Calculated properties

Within RPBE on r2SCAN geometries, Mo diffusing by the vacancy mechanism in hexagonal Ru [P6_3/mmc, no. 194] (on Ru's site, paired with a vacancy of Ru) (remark: the same calculation in r2SCAN missed its lab check on differences between solutes) is found to have an activation energy of diffusion with equilibrium vacancies of 4.77 eV and an activation energy of diffusion at a fixed vacancy concentration of 2.12 eV.